DFT results

- Li24RuNb7O28 (P1, triclinic): HSEsol heat of formation -2.33 eV/atom
- Mn2Ge3O8 (C2/m), (100) surface: r2SCAN+U surface energy γ 0.84 J/m2
- K2Ba2Te2O9 (P63/mmc, hexagonal): r2SCAN meta-GGA theoretical electronic band gap 3.49 eV
- Al2GeTe (I-42d), Ni on Al's site: r2SCAN, against HSE06's band edges depth of the donor charge transition level from the CBM 1.45 eV, acceptor ionization energy ΔE_A from the valence band edge 0.72 eV, depth of the deepest CTL from the closest band edge 0.72 eV